We ran HSE06 on Al2 In3 N1 P4 (Cm, No. 8) and found that its theoretical maximum bandgap in the neighbourhood of the Fermi energy is 0.818 eV and its theoretical energy gap between occupied and unoccupied states is 0.818 eV.
When a Li-for-Zn substitution (site 4 of 5) in Mg3 S5 Se3 Zn5 (Pm, No. 6) (site fraction 1/10) is calculated with HSE06 (remark: doubtful: a missing or small moment may come from starting with too little spin, or none), the theoretical maximum bandgap in the neighbourhood of the Fermi energy is 2.920 eV, the theoretical energy gap between occupied and unoccupied states is 0.000 eV, the cell spin magnetic moment is 0.000 μB and the largest local spin magnetic moment μ_spin is 0.000 μB.